[LC-ωPBE-D3(BJ)/SMD//B3LYP-D4] aqueous cleavage of the Sn-O bond of Sn(OH)3-OGa(OH)2(H2O) (a cluster model of an oxide of In, Ga, Zn or Sn, such as IGZO or ITO) by OH⁻, 3 further explicit waters, etchant at 1 mol/L, hydrolysis (remark: this method missed its lab check; the metal has fewer neighbors than in many solids, so may react far more easily than its film; the metal may hold too few waters; ωB97M-V's barriers on metals are below measured ones; forms with a further bridge, which can be much lower, were left out): Gibbs free energy of activation ΔG‡ at 25 °C for the greatest climb from the reactants or any previously reached minimum = 46.1 kJ mol⁻¹, log₁₀(k_TST/s⁻¹) per bond (25 °C, [etchant] = 1 M) = 4.7
[r²SCAN ΔSCF on r²SCAN+rVV10 geometries] hydroxylated monoclinic HfO2(-111) surface (2.3 terminal OH/nm², 2.3 bridging OH/nm²), surface Hf atom (bonded to 6 O, and to N of the adsorbate; 1.8 Å below the adsorbate-free surface's top heavy atom; one of 2 alike) beside reacted Hf(NMe2)4 (split into C6H18HfN3 (on Hf and O) and C2H7N (with H from the slab, with no bond to the surface)), coverage 0.76 per nm² (remark: its lab check passed, but had no case like this; its calibration, in a metal, may not carry over; other products may be lower; less sure for a transition metal in a compound): Hf 4f7/2 BE (vs. E_vac of the adsorbate-free surface, one-point calibration to experiment) = 21.29 eV
[r2SCAN meta-GGA] Si in Fd-3m, no. 227, cleavage along a (111) plane doped with P at Si sites, 1.95 P per nm² or 1 per 4 primitive cells of the plane, neutral cell, cut between atomic planes 2.36 Å apart (remark: on a k-mesh that may miss the band edges): computed E_g (rigid opening δ = 0.25 Å) = 0.00 eV, computed E_g (rigid opening δ = 0.45 Å) = 0.00 eV, computed E_g (rigid opening δ = 0.65 Å) = 0.00 eV, computed E_g (rigid opening δ = 0.9 Å) = 0.00 eV, computed E_g (rigid opening δ = 1.4 Å) = 0.14 eV, computed E_g (rigid opening δ = 2.2 Å) = 0.38 eV
[ωB97M-V//ωB97X-D3(BJ)] gas-phase dissociative electron attachment e⁻ + GeMe3(NC4H8) → GeMe3⁻ + NC4H8, ligand: pyrrolidino (remark: not checked against measurements): thermochemical threshold at 0 K = 2.00 eV
[transition-state theory on ωB97M-V//r²SCAN+rVV10] amorphous Ta2O5 with 4.7 OH per nm², reaction O-H* + Ru(tmm)(CO)3 → O-Ru(CO)3(tmm·H)* (Ru(tmm)(CO)3 = tricarbonyl(trimethylenemethane)ruthenium) at a full inhibitor layer of butanethiol (bound by BuSH + OH* → C4H9S* + H2O; 3.1 per nm²), less one molecule per cell,, 1.27 nm² cell, gas at 10 Pa (remark: not checked against measurements; an unconfirmed saddle; one patch of a glass that a learned potential made; the product can fall back, so it assumes a further step that takes 1 s; the slab has a lower form; with estimated vibrations): lg(r_net / s⁻¹) per site, competing pathways excluded, T = 150 °C = -1.7, lg(r_net / s⁻¹) per site, competing pathways excluded, T = 250 °C = -4.1, lg(r_net / s⁻¹) per site, competing pathways excluded, T = 350 °C = -5.7
[DFT (PBEsol)] alpha-Ti in P63/mmc, Zn on Ti's site (remark: this method missed its lab check): change in defect formation energy at -1.5% volumetric strain under hydrostatic deformation = -43 meV, change in defect formation energy at +1.5% volumetric strain under hydrostatic deformation = 41 meV, change in defect formation energy at -2% biaxial strain in the (001) plane = -94 meV, change in defect formation energy at +2% biaxial strain in the (001) plane = 76 meV, formation energy relative to the unstrained crystal at -1% strain under [100] uniaxial stress = -11 meV, formation energy relative to the unstrained crystal at +1% strain under [100] uniaxial stress = 15 meV
[r²SCAN+rVV10] isolated H2S molecule on unsupported graphene with a V_6 pore (one hexagon removed) lined by 6 N atoms in place of C, in its physisorption well on the way in (remark: the molecule can also react with the sheet): center-of-mass distance from the midplane of the sheet = 2.22 angstrom, in-plane radial distance r of the center of mass from the defect center = 0.01 angstrom, angle between the line from the molecule's S to the mean of its H and the normal that points away from the sheet = 180 degrees, Bader charge of the molecule = 0.00 e, d_min(H_mol–N_sheet) = 2.30 angstrom, longest S-H bond length in the molecule = 1.348 Å
[LC-ωPBE-D3(BJ)/SMD//B3LYP-D4] aqueous-phase reaction of H2O with GeH2(GeH3)-GeH3 (Ge cluster model) that breaks the Ge-Ge bond, 3 further explicit waters, in pure water, direct path with no adduct (remark: this method missed its lab check; in ωB97M-V/SMD it lies below a neighboring minimum, so is no barrier from that side): ΔG of TS2 vs. separated reactants (H transfer, 25 °C) = 158.7 kJ mol⁻¹
[ωB97M-V//ωB97X-D3(BJ)] gaseous AlF, name: aluminium monofluoride: vertical ionization potential = 9.81 eV, first adiabatic ionization energy = 9.76 eV
[ωB97M-V//ωB97X-D3(BJ)] F-loss channel forming RhF⁻ in DEA to gaseous RhF2 (remark: not checked against measurements; a ground state's spin is unsure): thermochemical threshold at 0 K = 3.23 eV
[r2SCAN meta-GGA] amorphous InGaZnO4 of low density (5.53 g/cm³), O atom (neighbours Zn at 2.02 Å (which has 4 O), In at 2.15 Å (6 O), In at 2.24 Å (6 O), In at 2.31 Å (5 O); 3.21 Å from the defect) at an O vacancy (charge +1; the missing O was bonded to 2 In and 1 Zn; nearest metals In at 2.1 Å, In at 2.1 Å, Zn at 2.7 Å, Zn at 3.6 Å and Zn at 3.7 Å) (remark: not checked against measurements; a learned potential made the glass; it may ionize in a larger cell; this form is never the stable one in HSE06): contact hyperfine parameter for O-17 = -41.8 MHz, smallest-magnitude principal value of the ¹⁷O hyperfine tensor = -35.2 MHz, ¹⁷O hyperfine principal value (intermediate in magnitude) = -35.3 MHz, ¹⁷O hyperfine tensor eigenvalue of greatest magnitude = -54.8 MHz
[r²SCAN + Boltzmann transport with a constant mean free path] Y3NiAl3Ge2 in P-62m, no. 189, r2SCAN structure (remark: not checked against measurements): relative resistivity change in a transverse magnetic field (orbital effect, averaged over three axes, B times mean free path of 100 T nm) = 2.2 %, relative resistivity change in a transverse magnetic field (orbital effect, averaged over three axes, B times mean free path of 1000 T nm) = 51 %, longitudinal orbital magnetoresistance Δρ/ρ at Bℓ = 100 T nm, averaged over three axes = 0.99 %, longitudinal orbital magnetoresistance Δρ/ρ at Bℓ = 1000 T nm, averaged over three axes = 15 %
[ωB97M-V//r²SCAN+rVV10] YF3 (010) surface, reaction Y(HCOO)* + 2 F* → Y vacancy + YF2(HCOO)(g) at a top Y atom (originally bonded to 8 F), 1.66 nm² cell (remark: not checked against measurements): desorption energy (E_des) of the etch product = 6.41 eV
[transition-state theory with Eckart tunneling on PW6B95-D3(BJ)//ωB97X-D3(BJ)] gas-phase oxidative addition of HCl to Ru(dmbd)(CO)2 to give RuH(dmbd)Cl(CO)2, dmbd: 2,3-dimethylbutadiene (remark: the same calculation in ωB97M-V missed its lab check on rates; part of the path wasn't followed, so the barrier may be higher; one step's saddle wasn't found in DFT; overstated, as the saddle lies below the reactants; may be far slower at low pressure): log₁₀ of the second-order rate constant (cm³ molecule⁻¹ s⁻¹) in the infinite-pressure limit at 100 °C = -11.1, log₁₀ of the second-order rate constant (cm³ molecule⁻¹ s⁻¹) in the infinite-pressure limit at 200 °C = -11.6, log₁₀ of the second-order rate constant (cm³ molecule⁻¹ s⁻¹) in the infinite-pressure limit at 300 °C = -11.9, log₁₀ of the second-order rate constant (cm³ molecule⁻¹ s⁻¹) in the infinite-pressure limit at 400 °C = -12.1
[RPBE on rescaled r²SCAN geometries] MoSi2 in I4/mmm, no. 139, suspended (110)-oriented film, 1.36 nm in thickness,, 6 atomic layers, 300 K, current along [1-10] (remark: not checked against measurements): Sharvin conductance per unit width = 5.87 G₀/nm, area-normalized ballistic conductance = 0.332 ×10¹⁵ S/m², conductance per unit cross section relative to bulk in the ballistic limit = 2.87, conductivity relative to bulk at the same constant relaxation time = 1.83
[r²SCAN-D4//ωB97M-V] gas-phase reaction B(iBu)3 → BH(iBu)2 + Me2C=CH2 (remark: the same calculation in ωB97M-V missed its lab check; the saddle lies below the separated products): ΔH‡_298K for a single step = 106.7 kJ mol⁻¹
[RPBE on r²SCAN+rVV10 geometries] 1H-MoSe2 monolayer, free-standing, with one top-side Se point vacancy and one Au atom (remark: not checked against measurements): crossing barrier from the upper face to the lower face, with the landed adatom as initial state = 5.01 eV, penetration barrier from below, relative to the landing site = 3.30 eV
[DD-PBE0 on HSE06 geometries] α-quartz SiO2 in P3221, P on Si's site next to interstitial H, charge -1, spin 1/2, about C1 symmetry, nucleus: O with 1 Si at 1.59 Å and 1 P at 1.72 Å, 1.72 Å from the atom with the most spin (remark: this charge is never the stable one): isotropic ¹⁷O hyperfine constant A_iso = -71.9 MHz, anisotropic ¹⁷O hyperfine coupling constant b (A∥ = a + 2b) = -9.85 MHz, e²qQ/h for ¹⁷O = -5.86 MHz, net spin within the atom's Voronoi cell = 0.070 electrons
[r2SCAN meta-GGA] amorphous ternary oxide containing gallium and zinc in a mole ratio of 1 to 5, Zn atom (neighbours O at 1.89, 1.97 and 2.04 Å; nearest metal Ga at 2.61 Å; 2.54 Å from the defect) at an O vacancy holding one H (charge 0; as H on metal; the missing O was bonded to 2 Ga and 1 Zn; nearest metals Ga at 1.9 Å, Ga at 2.0 Å, Ga at 2.5 Å, Zn at 2.5 Å and Zn at 3.1 Å) (remark: a learned potential made the glass; this form is never the stable one in HSE06): s contribution to the local spin moment in the PAW sphere = 0.023 electrons, p-electron spin moment of the atom within its PAW sphere = 0.025 electrons, on-site d spin population (PAW sphere) = 0.037 electrons
[optB88-vdW//rev-vdW-DF2] reaction Cu(acac)2* → Cu(CH3C(O)CHC(CH2)O)(acac)* + H* on Al-terminated θ-CuAl2(001) precovered with 1.1 acac per nm², 1.83 nm² cell, acac: acetylacetonate (remark: the same calculation in rev-vdW-DF2 missed its lab check on clean surfaces' barriers): E_TS relative to the gas-phase reactant = -4.37 eV
[rev-vdW-DF2//r²SCAN+rVV10] initially clean (10-10) facet of wurtzite-phase ZnO with HF adsorbed to an areal density of 0.7 × 10¹⁴ cm⁻², 1.34 nm² cell: E_vac(modified) − E_vac(unmodified), each relative to the potential deep in the slab = 0.04 eV
[r²SCAN+rVV10] initially bare monoclinic ZrO2(-111), after adsorbing 5.3 HF per nm², 1.33 nm² cell (remark: a rebuilt layer, which a real surface needn't reach; from a provisional projection): initial-state average ICOHP of the back bonds to Zr left unbroken, for surface O that gains 2 added H neighbors = -6.44 eV, ⟨ICOHP⟩ of intact O–Zr backbonds, after modification, surface O with 2 added H = -3.00 eV
[DFT (PBEsol)] H-covered In0.5Ga0.5P(001)-2×2, band of the P-P stretch of PH2 bonded to P (mixed with the motion of the slab's own bonds; one mode per cell) at the reacting site after the step PH3(g) + H* → PH2* + H2(g) (at a surface P atom; with one H on each dimer), 1.3 nm² cell (remark: the product may have lower forms): mean length of the bonds involved in the stretch = 2.193 angstrom
[r²SCAN + a Boltzmann size-effect model] Ta3Be2 in P4/mbm, no. 127, averaged over orientations, single crystal with fully diffuse surfaces (remark: not checked against measurements; its bulk resistivity comes from a calculation that missed its lab check; the phonons aren't converged): 295 K resistivity of a square nanowire, 5 nm × 5 nm cross-section = 52.4 μΩ-cm, 295 K resistivity of a square nanowire, 10 nm × 10 nm cross-section = 42.1 μΩ-cm, 295 K resistivity of a square nanowire, 20 nm × 20 nm cross-section = 37.2 μΩ-cm, 295 K resistivity of a square nanowire, 50 nm × 50 nm cross-section = 34.4 μΩ-cm
[a mean-field microkinetic model on RPBE//rev-vdW-DF2 (worse than guessing on published processes)] molybdenum thermal ALD on Mo(110) with Mo((CH3)3CN)2(N(CH3)2)2 in the first half-cycle and Si2H6 in the second, doses: 10 Pa for 2 s then 100 Pa for 10 s, with 5 s purges (remark: this model missed its lab check; the model has no sink for the precursor's carbon, so any that stays limits growth; saturation is unsure, as dense layers rebuild the surface; no growth of Mo, with solid MoSi2 favoured; that may be false, as this functional puts deposition too far uphill): net GPC (Mo, 100 °C) = 0.00 atoms/nm², net GPC (Mo, 200 °C) = 0.00 atoms/nm², net GPC (Mo, 300 °C) = 0.00 atoms/nm², net GPC (Mo, 400 °C) = 0.00 atoms/nm²
[harmonic transition-state theory on r²SCAN+rVV10//rev-vdW-DF2] loss of one H atom from adsorbed SiHCl to the Co(0001) surface, leaving SiCl* and H* (remark: the same calculation in rev-vdW-DF2 missed its lab check on barriers; the path may rise further; only an estimate, as no saddle converged; further bonds break past the saddle): log10 of the rate constant of the forward reaction in s⁻¹ at 200 °C = 10.0, log10 of the rate constant of the forward reaction in s⁻¹ at 300 °C = 10.5, log10 of the rate constant of the forward reaction in s⁻¹ at 400 °C = 10.9, log₁₀(k_−1/s⁻¹), reverse step, per site with θ = 1 for each reacting adsorbate, T = 300 °C = 6.4
[scalar-relativistic Hartree-Fock] free pair of neutral manganese and silver atoms, lowest electronic state found, spin-unrestricted (remark: unlike r2SCAN's): N_α − N_β at R = 0.5 Å = 4, N_α − N_β at R = 1.2 Å = 4, N_α − N_β at R = 1.4 Å = 6
[rev-vdW-DF2//r²SCAN+rVV10] bare Cu(111), reaction Hf(NEtMe)4 → Hf(NEtMe)3* + NEtMe* (Hf(NEtMe)4 = tetrakis(ethylmethylamido)hafnium) at a full inhibitor layer of 3-hexyne (bound by hexyne → C6H9* + ½ H2; 2.7 per nm²), 1.48 nm² cell (remark: not checked against measurements; an unconfirmed saddle): ΔE_TS (vs. separated reactants) = 2.17 eV, activation energy from the adsorbed state = 2.84 eV, change in transition-state energy on inhibition, inhibited minus uninhibited, most favourable site on each surface = 3.03 eV
[HSE06 on r²SCAN geometries] a-InGaZnO (In:Ga:Zn = 3:1:2), Ga atom (bonded to 4 O at 1.84 to 1.88 Å) (the lower in coupling of 2 such), defect-free, quenched sample 4 (remark: such values missed their lab check; a learned potential made the glass): ⁷¹Ga quadrupole coupling constant (C_Q) = -14.7 MHz
[HSE06 on r²SCAN geometries] a-InGaZnO (In:Ga:Zn = 1:3:2), Ga atom (bonded to 4 O; 2.77 Å from the defect) at interstitial H (charge +1; as a hydroxyl; nearest metals Ga at 2.5 Å, Zn at 2.6 Å, Zn at 2.6 Å, Zn at 2.7 Å and Zn at 2.7 Å) (remark: such values missed their lab check; a learned potential made the glass): ⁷¹Ga quadrupole coupling constant (C_Q) = 11.3 MHz
[r2SCAN meta-GGA] a-InGaZnO (In:Ga:Zn = 5:1:6), O atom (bonded to 2 In and 1 Zn; to 1 In and 3 Zn without the defect; 2.88 Å from the defect) at interstitial H (charge -1; as H on metal; nearest metals Zn at 1.6 Å, Zn at 1.7 Å, In at 2.7 Å, In at 3.4 Å and Ga at 3.6 Å) (remark: not checked against measurements; a learned potential made the glass; usually not the lowest form at this charge; includes a lasting rearrangement of the glass; without the cell's charged background, about 0.2 eV higher per unit of positive charge; with the core hole its sign may differ): O 1s binding energy shift in the initial-state approximation, relative to the O mean in the pristine film = -0.89 eV, initial-state chemical shift of the O 1s XPS binding energy from the same atom's defect-free value = -0.86 eV
[r2SCAN meta-GGA] symmetric Σ33 (714) [11-2] tilt boundary in bcc tungsten: radius of the largest interstitial hole, to the nearest nucleus = 2.21 angstrom